Computed values

We ran ωB97X-D3(BJ) on gaseous WCl5(NHMe2)⁺ (singlet, cation of: pentachloro(dimethylamine)tungsten) and found that its largest Cl-W-N angle is 175 degrees.